Simulation summary

compound  space group  system  functional  calculated minimum vertical band gap [eV]
In2SbI  No. 186  +2% (0001) biaxial strain  HSE  1.207
Ge2Sc2Se5  No. 164  cell parameters taken from Ge2Ga2Se5  HSE  1.128